First-principles data

r2SCAN gives yttrium thorium oxide (Y5ThO9) (C2/m) a mass density of 6.39 g/cc, an energy relative to competing phases of 90 meV/atom and a cohesion energy of 7.24 eV atom⁻¹.